Calculations on the reaction O-H* + RuCp2 → O-Ru(C5H5)* + CpH (RuCp2 = bis(cyclopentadienyl)ruthenium) on methyl-terminated amorphous SiO2 with residual OH (2.8 Si-CH3 and 1.4 OH per nm²), a model of SiOCH (10 Pa gas pressure, 1.45 nm² cell) with transition-state theory on r²SCAN+rVV10 (remark: not checked against measurements; one patch of a glass that a learned potential made; the slab may have a lower form) yield a Arrhenius activation energy of desorption of the gaseous product (250 °C) of 1.51 eV, a log10 of the prefactor of desorption of the gaseous product in s⁻¹ (250 °C) of 18.6 and a log10 of the rate constant of desorption of the gaseous product in s⁻¹ (250 °C) of 4.1.